DFT results

Compound, Functional, Remark, Thermochemical onset at 0 K [eV]
MoBr2 + Cl⁻ channel of DEA to gaseous MoClBr2, r2SCAN-D4//ωB97X-D3(BJ), not checked against measurements, 0.45